Formula  Space group  Case  Method  Result
cubic GeTe (100)  -  18.0 Å film  DFT-LDA  ionisation energy 4.57 eV
HfMoN2  P-6  -  MACE-MPA-0 (machine-learned potential)  ΔEf -0.88 eV/atom